Computed values

alpha-cristobalite-like CO2 (space group P41212), -3.6% biaxial strain in the (001) plane, other dimensions held by DFT (r2SCAN) => CBM effective mass 0.82 m_0
ordered Ga1.5Al0.5BP3 (space group Cm, no. 8) by HSE06@PBE => calculated smallest direct gap 2.173 eV
ZnNi3O4 (space group R-3m) by PET-OMat-S (machine-learned potential) => polycrystalline shear modulus in the Voigt-Reuss-Hill approximation 79.88 GPa, Young's modulus (Voigt–Reuss–Hill average) 210.4 GPa, isotropic Poisson ratio (VRH) 0.317, longitudinal sound velocity v_l (polycrystalline) 6.736 km s⁻¹, aggregate shear-wave velocity V_S 3.487 km s⁻¹, Debye temperature from elastic wave velocities 545.8 K
Ta3Nb3CN2 (space group P3m1, no. 156) by DFT (r2SCAN) => calculated energy band gap 0.00 eV